Simulation summary

When In replacing Au in A15 Zr3Au (space group Pm-3n) (1 out of 8) is calculated with r²SCAN, the lattice constant a is 5.523 Å, the mean distance from the doped site to its 12 nearest neighbours is 3.131 Å and the change in volume per atom is 0.823 %.
We ran GGA-PBEsol on a slab model of the (110) surface of Cs2TlVF6 (ca. 13 Å thick, outermost fluorine exchanged for bromine) and found that its work function is 4.38 eV.
We ran r²SCAN on B replacing C (6-fold site) in Al8C3N4 (space group R-3m) (x_B = 16.7%) and found that its density of states within about 0.4 eV of the Fermi level is 0.103 states/eV per atom.
When a sheet of Nb2CSe2 (space group P-3m1) (1 layer) is calculated with GAM, the computed band gap is 0.00 eV.
We ran PET-OMAD-S (machine-learned potential) on Ir4Bi3AsS4 (space group R3) and found that its bulk modulus is 148 GPa.
We ran LDA on In2AlTe4 (space group I-42m) and found that its energy of formation is -0.25 eV per atom.
We ran r²SCAN on BaPtTe (space group Cmcm) and found that its volume is 29.2 Å³ per atom.
When Ni replacing Co in Y4CoCu3 (space group Pmm2) (1 out of 4) is calculated with r²SCAN, the density of states within about 0.4 eV of the Fermi level is 0.767 states/eV per atom.
We ran HSE06 on alpha-osmium tetraphosphide and found that its energy of formation is -0.51 eV per atom.
When the Lu2Cu2In (101) surface (space group P4/mbm) (9.8 Å thick film) is calculated with r²SCAN, the work function is 3.31 eV.
We ran r2SCAN+rVV10 on the Ni3AuSn6 (11-20) surface (space group R-3m) (6.4 Å thick film) and found that its work function is 4.56 eV.
When Au substituting for Ti (site 2 of 2) in D024 TiPd3 (space group P63/mmc) (1 in 12) is calculated with HSE06 (remark: doubtful: it includes the strain energy of another functional's geometry), the substitution energy is 1.57 eV.
When HfZrIr2Sb2 (space group P-42m) is calculated with LDA, the volume is 20.9 Å³ per atom.
We ran WC on the NbPd (100) surface (space group C2/m) (18.1 Å thick film) (remark: doubtful: it includes the strain energy of another functional's geometry) and found that its surface energy is 2.01 J/m².
When the neutral Rh vacancy in MgRhCo2C (space group P4/mmm) (supercell size: 30 atoms, reference: pure elements) is calculated with GGA-PBEsol, the defect formation energy is 1.04 eV.
When the Ti5Rh4Pt (110) surface (space group P4/mmm) (6.1 Å thick film) is calculated with GGA-PBEsol, the computed band gap is 0.00 eV.
We ran HSE06 on the Fe5CoNi4 (110) surface (space group P4/m) (7.9 Å thick film) and found that its density of states within about 0.2 eV of the Fermi level is 0.309 states/eV per atom, its spin polarisation near the Fermi level is -25.11 % and its largest spin moment on one atom is 3.390 μB.
When a slab model of the (100) surface of MoRu2Ni (thickness ≈ 8 Å, indexed as {11-20} in the underlying hexagonal cell) is calculated with HSEsol, the computed band gap is 0.00 eV.
We ran r²SCAN on Ga substituting for C in Sr2CN2ClBr (space group Cm) (25% Ga) and found that its net spin moment of the cell is 1 μB and its largest spin moment on one atom is 0.481 μB.
We ran HISS on the neutral H interstitial in BaPt3Cu2 (space group P6/mmm) (calculated in a cell of 36 atoms) and found that its density of states within about 0.4 eV of the Fermi level is 0.198 states/eV per atom.
When Re replacing W in tungsten diarsenide (space group C2/m) (1 out of 12) is calculated with HSE06, the substitution energy is 0.23 eV.
We ran GGA-PBEsol on Ga2Al2N3P (space group R3m) and found that its density of states within about 0.4 eV of the Fermi level is 0.102 states/eV per atom.
We ran optPBE-vdW on the (110) surface of AuZnGe (space group F-43m) (10.7 Å film) and found that its density of states within about 0.2 eV of the Fermi level is 0.283 states/eV per atom.
When P replacing Te (next to 4 Ag and 2 Bi) in Ag3BiTe4 (space group C2/m) (1 out of 12) is calculated with LDA, the density of states within about 0.4 eV of the Fermi level is 0.459 states/eV per atom.
We ran WC on C replacing Ga in chalcopyrite copper gallium sulfide (x_C = 25%) and found that its net spin moment of the cell is 0.990 μB and its largest spin moment on one atom is 0.185 μB.
We ran HSE06 on Fe2TlSe2 (space group I4/mmm) and found that its net moment is 1.38 μB per atom.
When the (100) surface of Cs2PbBr4 (space group C2/m) (12.5 Å film) is calculated with HISS+SOC, the electron affinity is 2.59 eV.
We ran rVV10 on neutral Se on the Mo site (site 1 of 3) in WMo3S4Se4 (space group Pmm2) (supercell size: 24 atoms, reference: pure elements) and found that its defect formation energy is 5.52 eV.
We ran r²SCAN on the (110) surface of CaZnSn (space group F-43m) (4.7 Å film) and found that its surface energy is 0.82 J/m².
When Cs2RbIn9 (space group I-4m2) is calculated with GGA-PBEsol, the energy of mixing from CsIn3 and RbIn3 in the I-4m2 structure is -1.912 meV/atom.
We ran GGA-PBEsol on Co4Pt3Pd2Ni (space group P4/mmm) and found that its transverse speed of sound in a polycrystal is 2.851 km/s and its elastic Debye temperature is 404.3 K.
We ran r2SCAN+D3(BJ) on the (110) surface of Y2V2O7 (space group C2/m) (16.0 Å film) and found that its ionization potential is 3.28 eV.